When CaCoN (space group P42/mmc) (at 300 K) is calculated with r2SCAN, the lattice contribution to the thermal conductivity along a within one grain of size 100 nm is 21 W m⁻¹ K⁻¹, the grain-interior phonon thermal conductivity parallel to b at 100 nm grain size is 21 W m⁻¹ K⁻¹ and the grain-interior phonon thermal conductivity parallel to c at 100 nm grain size is 4.5 W m⁻¹ K⁻¹.